DFT results

the gas-phase dissociative ionization e⁻ + BCl2(OtBu) → BCl2⁺ + OtBu + 2 e⁻ was studied in ωB97M-V//ωB97X-D3(BJ) (remark: not checked against measurements), where its 0 K thermochemical threshold energy equals 13.09 eV. Within ωB97M-V//ωB97X-D3(BJ), dissociative ionization of gaseous SeH(CF3) by electron impact to give SeH + CF3⁺ + 2 e⁻ (remark: not checked against measurements) is found to have a 0 K thermochemical threshold energy of 11.65 eV. the gas-phase ion-pair formation e⁻ + Zr(OMe)4(CO) → Zr(OMe)3(CO)⁺ + OCH3⁻ + e⁻ was studied in B2GP-PLYP-D3(BJ)//ωB97X-D3(BJ) (remark: not checked against measurements), where its 0 K thermochemical threshold energy equals 8.30 eV. Within ωB97M-V//ωB97X-D3(BJ), the gas-phase dissociative electron attachment e⁻ + SnH2(NMe2)2 → SnH2(NMe2) + NMe2⁻ (remark: not checked against measurements) is found to have a 0 K thermochemical threshold energy of 1.99 eV. Within B2GP-PLYP-D3(BJ)//ωB97X-D3(BJ), Cl⁻ production by DEA to gas-phase WCl2Br2 with WClBr2 as the neutral fragment (remark: not checked against measurements) is found to have a 0 K thermochemical threshold energy of 0.47 eV. Within r²SCAN-D4//ωB97X-D3(BJ), the electron-induced dipolar dissociation of gaseous RuF(NH2) into RuF⁺ and NH2⁻ (remark: not checked against measurements) is found to have a 0 K thermochemical threshold energy of 11.10 eV. Within CCSD(T)//ωB97X-D3(BJ), the gas-phase ion-pair formation e⁻ + SiMe2(CF3) → SiMe(CF3)⁻ + CH3⁺ + e⁻ (remark: not checked against measurements) is found to have a 0 K thermochemical threshold energy of 11.10 eV. Within PBE0-D3(BJ)//ωB97X-D3(BJ), the gas-phase dissociative electron attachment e⁻ + SnMe3(GeH3) → SnMe2(GeH3)⁻ + CH3 (remark: not checked against measurements) is found to have a 0 K thermochemical threshold energy of 0.88 eV.